NbPt2Cu [I4/mmm] by r²SCAN → formation energy from the elements -0.58 eV/atom
Cs3Cr2Cl9 [P63/mmc, #194] by r2SCAN+U+rVV10 → elastic shear modulus 9.4 GPa, Young's modulus of elasticity 23.7 GPa, Poisson's ratio 0.26, crystallographic density D_x 3.47 g/cm^3, K 16.2 GPa, elastic anisotropy index Aᵁ 0.15
LaSi3 [P63/mmc] by r²SCAN → unscreened intraband plasma energy 6.34 eV, lowest of the three principal unscreened plasma energies 3.95 eV, ħω of the lowest plasmon 14.37 eV, Q_LSP (−ε′/ε″) at 633 nm 0.02, absorptance averaged over the solar spectrum in the opaque limit 36 %, luminous transmittance T_lum for a 10 nm thin film 16 %
Hf3MoC4 [R-3m, #166] by r²SCAN → interband imaginary permittivity ε″ at 3 eV 12, interband imaginary permittivity ε″ at 5 eV 11